First-principles data

crystal, space group, case, functional, remark, result
BaPd2Ge, "P63/mmc, #194", "neutral Ge vacancy (VGe), 32-atom supercell, elemental reference states", r2SCAN+SOC, doubtful: it includes the strain energy of another functional's geometry, formation energy E_f 2.33 eV
Sr2HfPt4Ge3, C222, "Ir substituting for Pt (site 1 of 3), 1 in 12", DFT (r2SCAN), -, electronic density of states near the Fermi level (within about 0.4 eV) 0.529 states/eV per atom
Zr2CoNi, "P21/m, #11", "(010) facet, 8.0 Å thick", DFT (r2SCAN), -, electronic density of states near the Fermi level (within about 0.2 eV) 0.812 states/eV per atom
TaW2MoSe8, "Cm, #8", "neutral W vacancy (VW) (site 1 of 2), 24 atoms per supercell", HSE06+D3(BJ), "doubtful: the average over energy may be far from the value at the Fermi level itself, and can even change the other way", electronic density of states near the Fermi level (within about 0.4 eV) 0.227 states/eV per atom